Compound & Case & Functional & Remark & Transition level above valence band of amorphous Al2O3 (0/-1) [eV] & Transition level above valence band of amorphous Al2O3 (-1/-2) [eV] \\
\hline
interstitial O near the a-Al₂O₃/a-SiO₂ interface & within the a-SiO₂ film, 0.7 Å away from interface no. 2, (1 Al, 1 Si)-coordinated at net charge +1, (1 Al, 1 Si)-coordinated at net charge -2 & TASK & one site in one model; the defect moves or rebonds away from this site; its depth differs with its charge; the same calculation in HSE06 missed its lab check & 0.92 & 1.35 \\